Crystal, Symmetry, Method, Result
ThCuIn, F-43m, GGA-PBEsol, magnetic moment 0.0 μB per atom
monoclinic Na3Sr2SbO6, "C2/m, monoclinic", r²SCAN, volume 14 Å³ per atom
cubic Sr6In2O(110) slab, "Fm-3m, cubic", r²SCAN, surface energy 0.5 J/m²
tetragonal LiAg7Cd16Al8S32, "I-42m, tetragonal", r²SCANh, volume 23 Å³ per atom